We ran DFT-r2SCAN on tetragonal Ca2RhIr3Sn4 (P-4m2, no. 115) and found that its nearest neighbours (Ir–Sn) is 2.60 Å, its nearest neighbours (Rh–Sn) is 2.62 Å and its nearest neighbours (Ca–Sn) is 3.37 Å.

When tetragonal V2Ir3Al (P4/mmm, no. 123) is calculated with DFT-r2SCAN, the nearest neighbours (Ir–Al) is 2.59 Å and the nearest neighbours (V–Ir) is 2.64 Å.

We ran DFT-r2SCAN on tetragonal GdLuHg2 (P4/mmm, no. 123) and found that its nearest neighbours (Lu–Hg) is 3.10 Å and its nearest neighbours (Gd–Hg) is 3.27 Å.

We ran r2SCAN+U on monoclinic Rb2UI4Br2 (C2/m, no. 12) and found that its nearest neighbours (U–Br) is 2.74 Å, its nearest neighbours (U–I) is 3.04 Å and its nearest neighbours (Rb–Br) is 3.56 Å.

When Sc3Ni6Ge2 (Im-3m) is calculated with DFT-r2SCAN, the nearest neighbours (Ni–Ge) is 2.38 Å and the nearest neighbours (Sc–Ni) is 2.66 Å.

When La3RhSn3Ge2 (P-62m) is calculated with DFT-r2SCAN, the nearest neighbours (Rh–Sn) is 2.85 Å, the nearest neighbours (Sn–Ge) is 3.02 Å and the nearest neighbours (La–Rh) is 3.11 Å.

When tetragonal Li2PbHfF8 (I-4, no. 82) is calculated with DFT-r2SCAN, the nearest neighbours (Li–F) is 1.90 Å, the nearest neighbours (Hf–F) is 2.07 Å and the nearest neighbours (Pb–F) is 2.47 Å.

We ran DFT-r2SCAN on LiPbNp2O8 (C2/m) and found that its nearest neighbours (Np–O) is 1.88 Å, its nearest neighbours (Li–O) is 2.25 Å and its nearest neighbours (Pb–O) is 2.45 Å.